MoWO₄, nanosheet
functional: DFT-HSE06
theoretical band gap: 1.73 eV

tetragonal Ca₂SrPBi in P4/mmm
functional: DFT-r2SCAN
theoretical band gap: 0.34 eV

MoWTe4 in P-6m2
functional: HSEsol
theoretical band gap: 1.15 eV

TiCr3S6 in R3
functional: DFT-PBEsol
theoretical band gap: 0.00 eV

SbAsN₂, nanosheet, biaxial strain ε∥ = +1.5%
functional: HSE06@PBE
theoretical band gap: 2.65 eV

antifluorite Li2Te in Fm-3m, -4.5% uniaxial strain along [001], other dimensions held
functional: HSE06@PBE
theoretical band gap: 2.82 eV

hexagonal FeScGe in P6̄2m, +1% biaxial (101̄0) strain at constant perpendicular cell length
functional: DFT-PBE
theoretical band gap: 0.00 eV

monoclinic Hg₆S₃Se₂Te in Cm, lattice parameters set to Cd₆S₃Se₂Te values
functional: DFT-PBE
theoretical band gap: 0.00 eV